- Cs2AuBi (Cmcm): DFT (r2SCAN) harmonic mean of the directional hole effective masses 1.356 mₑ
- MgLaNi₂Ga₂ (#164), +2.4% equibiaxial strain in (0001): SevenNet-l3i5 (machine-learned potential) volume per atom 18.7 Å3/atom
- SnHg2STe2 (C2/m): MACE-MPA-0 (machine-learned potential) (remark: without LO-TO splitting) highest Γ-point phonon frequency 201 cm-1
- NbVRh₆ (#187): MACE-MPA-0 (machine-learned potential) lowest zone-center optical phonon frequency (negative if imaginary) 92.96 cm-1
- Cu₂ZnGeS₂Te₂ (#5), +2.4% equibiaxial strain in (001): HSEsol+SOC calculated minimum direct energy gap 0.875 eV
- MnS (P63/mmc): DFT-PBEsol (remark: not the ground state) net magnetic moment μ 1.00 Bohr magnetons per atom
- Al₂GaTe₃ (#12): rev-vdW-DF2 volume per atom 31.1 Å3/atom
- Co2Ni2GeSi (P4mm): MACE-MPA-0 (machine-learned potential) elastic stiffness constant C44 45.97 GPa, Hill-averaged Poisson ratio 0.383
- MgCo₆GaC₂ (#225), uniaxial ε_[111] = +3%, ε⊥ = 0: DFT-PBEsol electronic DOS in a window of about ±0.2 eV centered on the Fermi energy 0.742 states/eV per atom, spin polarisation of the electronic states near the Fermi level -31.72 %, largest local spin magnetic moment μ_spin 0.189 μB, uniaxial stress σ (positive in tension) 10.04 GPa
- Si₅Ge₄Sn (#44), at a pressure of 2 GPa: hybrid DFT (HSE06) calculated electronic band gap 0.63 eV
- CoPtCu₅ (#160), +2.4% equibiaxial strain in (0001): SevenNet-l3i5 (machine-learned potential) strain energy per atom 13.82 meV/atom, mean biaxial stress (tension positive) 7.011 GPa
- Ni₅Ag₂Sb (#139): MACE-MPA-0 (machine-learned potential) volume per atom 13.6 Å3/atom
- Sc₇BiO₄Se₈ (#107): DFT-PBEsol formation enthalpy -2.02 eV per atom
- La₂YScO₆ (#187): hybrid DFT (HSE06) lattice parameter a 6.051 Å, c lattice constant 6.152 Å, D_calc 4.321 g/cm3, average nearest-neighbor distance 2.261 Å, shortest center-to-vertex distance in the Sc coordination polyhedron 2.215 Å, maximum distance from Sc to its first-shell neighbors 2.215 Å
- Zr₂PtSiGe (#87): hybrid DFT (HSE06) formation enthalpy -1.06 eV per atom
- Pb2SnTiO6 (Fm-3m), +2.25% biaxial strain in the (001) plane, other dimensions held: SevenNet-l3i5 (machine-learned potential) strain energy per atom 14.55 meV/atom, mean biaxial stress (tension positive) 7.354 GPa